We ran r2SCAN+U on AgNiAlF6 [P-31c] and found that its mean atomic volume is 13.0 Å^3/atom.

We ran r2SCAN meta-GGA on kesterite-type copper zinc silicon selenide and found that its enthalpy of formation is -0.49 eV/atom.

When hexagonal yttrium nitride [P6₃/mmc] is calculated with HSE06+SOC, the n_i at 900 K is 1.3e+15 per cm³.

When triclinic K₂Mn(SO₄)₂·2H₂O [P1̄] is calculated with HSE06 hybrid DFT, the electronic contribution to the dielectric constant is 2.33, the n is 1.53, the Δn is 0.046, the below-bandgap Fresnel reflectance is 0.044 and the electronic polarisability is 16.5 Å³ per formula unit.